Crystal; Space group; Case; Functional; Remark; Emission width at 300 K (electron capture at charge +1) [eV]
Mg2SnSiAs4; I-4, No. 82; V(Sn); r2SCAN+rVV10 with HSE06 band edges; further charges may be stable; 0.41